DFT results

Within PBEsol on rescaled r2SCAN geometries, an additional Cl atom in a-Ru<sub>37</sub>Ta<sub>37</sub>N<sub>26</sub> (mean across simulation boxes, uncorrected for zero-point motion) (remark: not checked against measurements; a most stable site has a host atom moved to another place, and a lower one may have been missed; a site's energy may be too low, if the glass itself settled; a learned potential made the glass) is found to have a solution energy per atom at the most stable site relative to Cl<sub>2</sub> gas of -0.40 eV.
an extra B atom in amorphous Al60Ti40 (in one cell, at the most stable site, with nearby atoms Al 2.19, Al 2.22, Al 2.25, Al 2.32, Ti 2.35, Ti 2.41, Ti 2.44, Ti 2.64 Å away, without zero-point energy) was studied in RPBE on rescaled r2SCAN geometries (remark: not checked against measurements; a learned potential made the glass), where its solution energy at the most stable site per atom, relative to α-rhombohedral B equals -0.83 eV.
Within PBEsol on rescaled r2SCAN geometries, an additional N atom in a-W<sub>64</sub>B<sub>20</sub>N<sub>16</sub> (single periodic cell, energetically preferred site, surrounded by W at 2.00, 2.05, 2.12, 2.13, 2.23 Å, static energies without ZPE) (remark: not checked against measurements; a learned potential made the glass) is found to have a solution energy per atom at the most stable site relative to N<sub>2</sub> gas of -1.08 eV.
an extra O atom in amorphous Zr41Si11N48 (in one cell, at the most stable site, with nearby atoms Si 1.71, Zr 2.16, Zr 2.17 Å away, without zero-point energy) was studied in PBEsol on rescaled r2SCAN geometries (remark: not checked against measurements; the glass itself settled at a site, which makes this unsure; a site's energy may be too low, if the glass itself settled; a most stable site has a host atom moved to another place, and a lower one may have been missed; a learned potential made the glass), where its solution energy per atom at the most stable site relative to triplet O<sub>2</sub> gas equals -5.11 eV.